Calculated properties

Formula  Space group  System  Functional  Remark  top zone-centre optical mode [1/cm]
Mg₂ZnPb₃Se₃Te₃  Cm, monoclinic  constrained to the Mg₂ZnCd₃Se₃Te₃ lattice  PET-MAD-S 1.6 (machine-learned potential)  without LO-TO splitting  186